Q: What does r2SCAN+rVV10 give for the reaction C3H9OSi* + H* → C3H10OSi at a full inhibitor layer of (diethylamino)trimethylsilane (bound by SiMe3(NEt2) + H* → SiC3H9* + C4H11N; 2.8 per nm²) on amorphous SiO2 with 4.1 OH per 100 Å² of surface (1.45 nm² surface unit cell) (remark: one patch of a glass that a learned potential made; the slab has a lower form)?
A: The O–Si bond length of the newly formed bond in the product is 1.64 Å.